GaFeCr2N in P4/mmm; GGA-PBEsol; lattice constant a: 3.763 Å; lattice constant c: 3.743 Å; density: 7.631 g/cm³; mean distance to the nearest neighbour: 2.032 Å; shortest distance from N to its first shell of neighbours: 1.871 Å; longest distance from N to its first shell of neighbours: 1.881 Å
AgCuBi2O2S2 in P-4m2; rev-vdW-DF2; lowest optical phonon at the zone centre (negative if imaginary): -85.87 cm⁻¹; onset of strong absorption (10 per μm): 1.647 eV; reflectance at 589 nm: 37.57 %; refractive index at 589 nm: 3.794; extinction coefficient at 589 nm: 1.151; refractive index at 193 nm: 1.904
Ti3Ca4O10 in I4/mmm; HSE06 hybrid DFT; density: 3.846 g/cm³; mean distance to the nearest neighbour: 2.048 Å; lattice constant a: 3.841 Å; lattice constant c: 27.15 Å; mean distance from the Ti site to its 6 nearest neighbours: 1.925 Å
CdK2Ge in Cmcm, at 3 GPa; GGA-PBEsol; volume: 28.7 Å³ per atom
Al3AgBa in I4mm; HSE06 hybrid DFT; elastic constant C33: 84.09 GPa; elastic constant C44: 41.54 GPa; Poisson's ratio (Hill average): 0.244; longitudinal speed of sound in a polycrystal: 4.677 km/s; transverse speed of sound in a polycrystal: 2.723 km/s; elastic Debye temperature: 313.9 K
HfTaW2Si4 in Pmmm; r2SCAN meta-GGA; density of states within about 0.2 eV of the Fermi level: 0.499 states/eV per atom
Ag4SiGeS6 in P1, -1% uniaxial strain along [100]; HSE06 hybrid DFT; computed band gap: 2.07 eV
NiLa in Cmcm; GGA-PBEsol; density of states within about 0.2 eV of the Fermi level: 0.831 states/eV per atom; mean Fermi velocity: 3.951 10⁵ m/s
CuV7 in I4/mmm; vdW-DF2; density of states within about 0.2 eV of the Fermi level: 1.390 states/eV per atom
TiZnO3 in Pnma; GW (G0W0@HSE06); onset of strong absorption (10 per μm): 4.350 eV; reflectance at 589 nm: 16.82 %; refractive index at 589 nm: 2.390; extinction coefficient at 589 nm: 0.000; refractive index at 193 nm: 1.874; extinction coefficient at 193 nm: 1.486
Au2SrGeS2Se2 in P1; HSE06 hybrid DFT (remark: doubtful: the cells may differ in a second way, such as a distortion that only some of them made, so their differences needn't come from the stated change); energy relative to the C2 order: -14.32 meV/atom
C2N2Te in Cmce, at 4.5 GPa; r2SCAN+D3(BJ); computed smallest direct gap: 3.119 eV
high-temperature BaSiO3; HSE06 hybrid DFT; computed band gap: 6.30 eV
Ga5Sc4Ba in P4/mmm; HSE06 hybrid DFT (remark: doubtful: it includes the strain energy of another functional's geometry); energy of formation: -0.55 eV per atom
Sc4SnPTe2 in P2/m; HSE06 hybrid DFT; density of states within about 0.2 eV of the Fermi level: 0.322 states/eV per atom
Nb3VO8 in Pmmm; r2SCAN meta-GGA; net moment: 0.27 μB per atom
TiHf2Ge2 in P4/mbm; r2SCAN meta-GGA; energy of formation: -0.75 eV per atom
C4H5BrN2O in P-1, at 3 GPa; rVV10; hole mass (harmonic mean over directions): 2.333 m_e
Nb2PtS6 in P1; BEEF-vdW (remark: doubtful: it includes the strain energy of another functional's geometry); energy of formation: -0.77 eV per atom
R-phase FeBiO3, +1.8% shear strain between [1-100] and [11-20]; GGA-PBEsol; hole mass (harmonic mean over directions): 2.962 m_e; largest spin moment on one atom: 3.519 μB; energy relative to the unstrained cell: 0.536 meV/atom; shear stress: 0.790 GPa [experiment: unstrained FeBiO3 (R3c): ordered moment = 3.75 μB (for Fe)]
Mg2Ta2Sc in I4/mmm; SevenNet-0 (machine-learned potential); lowest optical phonon at the zone centre (negative if imaginary): 43.61 cm⁻¹
Ti6Nb3FeIr2 in Cmmm; mBEEF; density of states within about 0.4 eV of the Fermi level: 0.878 states/eV per atom; spin polarisation near the Fermi level: 5.91 %; largest spin moment on one atom: 1.476 μB
AlPt2Hf in Fm-3m; HSE06 hybrid DFT; computed band gap: 0.00 eV
Tl3Co2Mn in P4/mmm; MS-B86bl (remark: doubtful: it includes the strain energy of another functional's geometry); energy of formation: 0.52 eV per atom
As2SO2 in P1, P1 order with 44% unlike pairs; G0W0+BSE; binding energy of the lowest direct exciton: 0.787 eV; energy of the lowest bright exciton: 3.910 eV; refractive index at 589 nm with excitons: 2.139
Cu3K2RbP2 in R-3m, +2.25% uniaxial strain along [11-20], other dimensions held; r2SCAN meta-GGA; hole mass (harmonic mean over directions): 0.874 m_e; energy relative to the unstrained cell: 1.697 meV/atom; uniaxial stress, positive in tension: 0.992 GPa
Ta2SnSe4 in C2/m; GGA-PBEsol; density of states within about 0.2 eV of the Fermi level: 0.424 states/eV per atom
BaNa4Y4 in I4/mmm; r2SCAN meta-GGA; computed band gap: 0.00 eV
Co4Rh4Ir4Eu in I4/mmm; PBE+U; energy of formation: 0.13 eV per atom
L12 Pd3Cr, -0.8% biaxial strain in the (001) plane; GGA-PBEsol; density of states within about 0.4 eV of the Fermi level: 1.145 states/eV per atom; largest spin moment on one atom: 2.994 μB; energy relative to the unstrained cell: 1.176 meV/atom; mean in-plane stress, positive in tension: -1.744 GPa
BiSnAu6 in Pmm2; AM05 (remark: doubtful: it includes the strain energy of another functional's geometry); energy of formation: -0.03 eV per atom
HgCdBe2Se4 in I-42m; GGA-PBEsol; density: 6.060 g/cm³; mean distance to the nearest neighbour: 2.359 Å; lattice constant a: 5.507 Å; lattice constant c: 11.69 Å; mean distance from the Be site to its 4 nearest neighbours: 2.273 Å